According to HSE06, Ga2 Zr1 in Cmmm, No. 65 (r2SCAN-relaxed structure, a < c < b) has a product ρλ of resistivity and mean free path (constant mean free path, along a) of 14.4 ×10⁻¹⁶ Ω m², a product ρλ of resistivity and mean free path (constant mean free path, along b) of 17.7 ×10⁻¹⁶ Ω m², a product ρλ of resistivity and mean free path (constant mean free path, along c) of 26.6 ×10⁻¹⁶ Ω m² and a product ρλ of resistivity and mean free path (constant mean free path, from the conductivity's mean over directions) of 18.4 ×10⁻¹⁶ Ω m².

At the r2SCAN + spin-orbit coupling level, B2 Ta3 in P4/mbm, No. 127 (r2SCAN lattice parameters and atomic positions) shows a product ρλ of resistivity and mean free path (constant mean free path, along a) of 18.9 ×10⁻¹⁶ Ω m², a product ρλ of resistivity and mean free path (constant mean free path, along c) of 11.5 ×10⁻¹⁶ Ω m² and a product ρλ of resistivity and mean free path (constant mean free path, from the conductivity's mean over directions) of 15.5 ×10⁻¹⁶ Ω m².

According to PBEsol, Ni2 P4 Sr1 in Fddd, No. 70 (relaxed using the r2SCAN functional, a the shortest axis and c the longest) has a product ρλ of resistivity and mean free path (constant mean free path, along a) of 27.1 ×10⁻¹⁶ Ω m², a product ρλ of resistivity and mean free path (constant mean free path, along b) of 17.3 ×10⁻¹⁶ Ω m², a product ρλ of resistivity and mean free path (constant mean free path, along c) of 30.6 ×10⁻¹⁶ Ω m² and a product ρλ of resistivity and mean free path (constant mean free path, from the conductivity's mean over directions) of 23.6 ×10⁻¹⁶ Ω m².

According to r2SCAN + spin-orbit coupling, Al1 Pt1 Zr1 in P-62m, No. 189 (r2SCAN lattice parameters and atomic positions) has a product ρλ of resistivity and mean free path (constant mean free path, along a) of 33.5 ×10⁻¹⁶ Ω m², a product ρλ of resistivity and mean free path (constant mean free path, along c) of 9.99 ×10⁻¹⁶ Ω m² and a product ρλ of resistivity and mean free path (constant mean free path, from the conductivity's mean over directions) of 18.8 ×10⁻¹⁶ Ω m².

At the PBEsol level, Au2Ga in Cmc21 (r2SCAN structure, axes a < c < b) shows a product ρλ of resistivity and mean free path (constant mean free path, along a) of 22.8 ×10⁻¹⁶ Ω m², a product ρλ of resistivity and mean free path (constant mean free path, along b) of 24.6 ×10⁻¹⁶ Ω m², a product ρλ of resistivity and mean free path (constant mean free path, along c) of 27.1 ×10⁻¹⁶ Ω m² and a product ρλ of resistivity and mean free path (constant mean free path, from the conductivity's mean over directions) of 24.7 ×10⁻¹⁶ Ω m².

At the PBEsol level, Ba1 Ge3 Rh1 in I4mm, No. 107 (r2SCAN lattice parameters and atomic positions) shows a product ρλ of resistivity and mean free path (constant mean free path, along a) of 22.4 ×10⁻¹⁶ Ω m², a product ρλ of resistivity and mean free path (constant mean free path, along c) of 16.7 ×10⁻¹⁶ Ω m² and a product ρλ of resistivity and mean free path (constant mean free path, from the conductivity's mean over directions) of 20.1 ×10⁻¹⁶ Ω m².

According to LAK, NiHg4 in Im-3m (r2SCAN structure) has a product ρλ of resistivity and mean free path (constant mean free path) of 25.1 ×10⁻¹⁶ Ω m².

At the r2SCAN level, primitive tetragonal YRh4B4 (r2SCAN lattice parameters and atomic positions) shows a product ρλ of resistivity and mean free path (constant mean free path, along a) of 12.4 ×10⁻¹⁶ Ω m², a product ρλ of resistivity and mean free path (constant mean free path, along c) of 16.7 ×10⁻¹⁶ Ω m² and a product ρλ of resistivity and mean free path (constant mean free path, from the conductivity's mean over directions) of 13.6 ×10⁻¹⁶ Ω m².

At the HSE06 level, BaGa4 in I4/mmm (r2SCAN structure) shows a product ρλ of resistivity and mean free path (constant mean free path, along a) of 17.7 ×10⁻¹⁶ Ω m², a product ρλ of resistivity and mean free path (constant mean free path, along c) of 33.8 ×10⁻¹⁶ Ω m² and a product ρλ of resistivity and mean free path (constant mean free path, from the conductivity's mean over directions) of 21.0 ×10⁻¹⁶ Ω m².

According to HSE06, Nb1 Ni1 P2 in Pnma, No. 62 (r2SCAN-relaxed structure, b < a < c) has a product ρλ of resistivity and mean free path (constant mean free path, along a) of 22.0 ×10⁻¹⁶ Ω m², a product ρλ of resistivity and mean free path (constant mean free path, along b) of 28.2 ×10⁻¹⁶ Ω m², a product ρλ of resistivity and mean free path (constant mean free path, along c) of 31.2 ×10⁻¹⁶ Ω m² and a product ρλ of resistivity and mean free path (constant mean free path, from the conductivity's mean over directions) of 26.5 ×10⁻¹⁶ Ω m².

At the r2SCAN + spin-orbit coupling level, BaCd11 in I41/amd (r2SCAN structure) shows a product ρλ of resistivity and mean free path (constant mean free path, along a) of 28.3 ×10⁻¹⁶ Ω m², a product ρλ of resistivity and mean free path (constant mean free path, along c) of 35.0 ×10⁻¹⁶ Ω m² and a product ρλ of resistivity and mean free path (constant mean free path, from the conductivity's mean over directions) of 30.3 ×10⁻¹⁶ Ω m².

At the LAK level, AuCu3-type YSn3 in Pm-3m (remark: not checked against measurements) shows a product ρλ of resistivity and mean free path (constant mean free path) of 8.96 ×10⁻¹⁶ Ω m².

At the PBEsol level, CrB-type NbB (remark: not checked against measurements) shows a product ρλ of resistivity and mean free path (constant mean free path, along a) of 18.5 ×10⁻¹⁶ Ω m², a product ρλ of resistivity and mean free path (constant mean free path, along b) of 12.6 ×10⁻¹⁶ Ω m², a product ρλ of resistivity and mean free path (constant mean free path, along c) of 12.3 ×10⁻¹⁶ Ω m² and a product ρλ of resistivity and mean free path (constant mean free path, averaged over directions) of 14.0 ×10⁻¹⁶ Ω m².

At the HSE06 level, Y3Ni7B2 in P63/mmc (r2SCAN structure) shows a product ρλ of resistivity and mean free path (constant mean free path, along a) of 23.5 ×10⁻¹⁶ Ω m², a product ρλ of resistivity and mean free path (constant mean free path, along c) of 16.3 ×10⁻¹⁶ Ω m² and a product ρλ of resistivity and mean free path (constant mean free path, from the conductivity's mean over directions) of 20.5 ×10⁻¹⁶ Ω m².

According to PBEsol, Ca1 Li2 in Fd-3m, No. 227 (r2SCAN lattice parameters and atomic positions) has a product ρλ of resistivity and mean free path (constant mean free path) of 11.2 ×10⁻¹⁶ Ω m².

According to r2SCAN, B1 Ni1 Ta1 in Cmcm, No. 63 (r²SCAN meta-GGA geometry, axes labelled b, a, c from longest to shortest) has a product ρλ of resistivity and mean free path (constant mean free path, along a) of 11.3 ×10⁻¹⁶ Ω m², a product ρλ of resistivity and mean free path (constant mean free path, along b) of 42.8 ×10⁻¹⁶ Ω m², a product ρλ of resistivity and mean free path (constant mean free path, along c) of 14.3 ×10⁻¹⁶ Ω m² and a product ρλ of resistivity and mean free path (constant mean free path, from the conductivity's mean over directions) of 16.5 ×10⁻¹⁶ Ω m².

At the r2SCAN + spin-orbit coupling level, cubic Laves phase Al2La (r2SCAN lattice parameters and atomic positions) shows a product ρλ of resistivity and mean free path (constant mean free path) of 16.6 ×10⁻¹⁶ Ω m².

At the HSE06 level, O1 Zr3 in R-3c, No. 167 (r2SCAN lattice parameters and atomic positions) shows a product ρλ of resistivity and mean free path (constant mean free path, along a) of 59.0 ×10⁻¹⁶ Ω m², a product ρλ of resistivity and mean free path (constant mean free path, along c) of 21.3 ×10⁻¹⁶ Ω m² and a product ρλ of resistivity and mean free path (constant mean free path, from the conductivity's mean over directions) of 37.1 ×10⁻¹⁶ Ω m².

According to LAK, B4 Fe1 Sc1 in Pbam, No. 55 (r²SCAN meta-GGA geometry, axes labelled b, a, c from longest to shortest) has a product ρλ of resistivity and mean free path (constant mean free path, along a) of 26.6 ×10⁻¹⁶ Ω m², a product ρλ of resistivity and mean free path (constant mean free path, along b) of 23.8 ×10⁻¹⁶ Ω m², a product ρλ of resistivity and mean free path (constant mean free path, along c) of 30.5 ×10⁻¹⁶ Ω m² and a product ρλ of resistivity and mean free path (constant mean free path, from the conductivity's mean over directions) of 26.7 ×10⁻¹⁶ Ω m².

According to LAK, Cd1 Hf2 in I4/mmm, No. 139 (r2SCAN lattice parameters and atomic positions) has a product ρλ of resistivity and mean free path (constant mean free path, along a) of 18.4 ×10⁻¹⁶ Ω m², a product ρλ of resistivity and mean free path (constant mean free path, along c) of 23.7 ×10⁻¹⁶ Ω m² and a product ρλ of resistivity and mean free path (constant mean free path, from the conductivity's mean over directions) of 19.9 ×10⁻¹⁶ Ω m².

At the r2SCAN + spin-orbit coupling level, ScRu3C in Pm-3m (r2SCAN structure) shows a product ρλ of resistivity and mean free path (constant mean free path) of 13.1 ×10⁻¹⁶ Ω m².

At the r2SCAN level, Co1 Ge2 Lu1 in Cmcm, No. 63 (r2SCAN-relaxed structure, a < c < b) shows a product ρλ of resistivity and mean free path (constant mean free path, along a) of 11.3 ×10⁻¹⁶ Ω m², a product ρλ of resistivity and mean free path (constant mean free path, along b) of 37.5 ×10⁻¹⁶ Ω m², a product ρλ of resistivity and mean free path (constant mean free path, along c) of 8.83 ×10⁻¹⁶ Ω m² and a product ρλ of resistivity and mean free path (constant mean free path, from the conductivity's mean over directions) of 13.1 ×10⁻¹⁶ Ω m².

At the r2SCAN level, Cu5 K2 Te5 in Cmcm, No. 63 (relaxed using the r2SCAN functional, a the shortest axis and c the longest) (remark: without dispersion, so weakly bound layers or chains may lie too far apart) shows a product ρλ of resistivity and mean free path (constant mean free path, along a) of 18.7 ×10⁻¹⁶ Ω m², a product ρλ of resistivity and mean free path (constant mean free path, along b) of 1880 ×10⁻¹⁶ Ω m², a product ρλ of resistivity and mean free path (constant mean free path, along c) of 171 ×10⁻¹⁶ Ω m² and a product ρλ of resistivity and mean free path (constant mean free path, from the conductivity's mean over directions) of 50.2 ×10⁻¹⁶ Ω m².

According to LAK, RuSn2 in I4/mcm (r2SCAN structure) has a product ρλ of resistivity and mean free path (constant mean free path, along a) of 10.1 ×10⁻¹⁶ Ω m², a product ρλ of resistivity and mean free path (constant mean free path, along c) of 13.2 ×10⁻¹⁶ Ω m² and a product ρλ of resistivity and mean free path (constant mean free path, from the conductivity's mean over directions) of 11.0 ×10⁻¹⁶ Ω m².

According to LAK, L21 ScCu2In (remark: not checked against measurements) has a product ρλ of resistivity and mean free path (constant mean free path) of 14.0 ×10⁻¹⁶ Ω m².

At the r2SCAN + spin-orbit coupling level, ullmannite-type PdSbS (r2SCAN lattice parameters and atomic positions) shows a product ρλ of resistivity and mean free path (constant mean free path) of 34.5 ×10⁻¹⁶ Ω m².

At the r2SCAN level, Ge1 Ir1 Y1 in Pnma, No. 62 (r2SCAN-relaxed structure, b < a < c) shows a product ρλ of resistivity and mean free path (constant mean free path, along a) of 39.4 ×10⁻¹⁶ Ω m², a product ρλ of resistivity and mean free path (constant mean free path, along b) of 22.9 ×10⁻¹⁶ Ω m², a product ρλ of resistivity and mean free path (constant mean free path, along c) of 30.6 ×10⁻¹⁶ Ω m² and a product ρλ of resistivity and mean free path (constant mean free path, from the conductivity's mean over directions) of 29.5 ×10⁻¹⁶ Ω m².

According to r2SCAN, Mo6 S8 Tl1 in R-3, No. 148 (r2SCAN lattice parameters and atomic positions) has a product ρλ of resistivity and mean free path (constant mean free path, along a) of 38.6 ×10⁻¹⁶ Ω m², a product ρλ of resistivity and mean free path (constant mean free path, along c) of 41.9 ×10⁻¹⁶ Ω m² and a product ρλ of resistivity and mean free path (constant mean free path, from the conductivity's mean over directions) of 39.6 ×10⁻¹⁶ Ω m².

According to r2SCAN, Bi8 I3 Pt5 in C2/m, No. 12 (structure optimized with r2SCAN, axes chosen so that a > c > b) (remark: without dispersion, so weakly bound layers or chains may lie too far apart) has a product ρλ of resistivity and mean free path (constant mean free path, from the conductivity's mean over directions) of 50.9 ×10⁻¹⁶ Ω m².

According to r2SCAN, Mo1 P1 in P-6m2, No. 187 (r2SCAN lattice parameters and atomic positions) has a product ρλ of resistivity and mean free path (constant mean free path, along a) of 13.0 ×10⁻¹⁶ Ω m², a product ρλ of resistivity and mean free path (constant mean free path, along c) of 9.16 ×10⁻¹⁶ Ω m² and a product ρλ of resistivity and mean free path (constant mean free path, from the conductivity's mean over directions) of 11.4 ×10⁻¹⁶ Ω m².

According to HSE06, Sc3SnB in Pm-3m (r2SCAN structure) has a product ρλ of resistivity and mean free path (constant mean free path) of 77.6 ×10⁻¹⁶ Ω m².

At the LAK level, B2 LaIn (r2SCAN lattice parameters and atomic positions) (remark: the lattice has imaginary phonons at 295 K in one or more functionals) shows a product ρλ of resistivity and mean free path (constant mean free path) of 34.6 ×10⁻¹⁶ Ω m².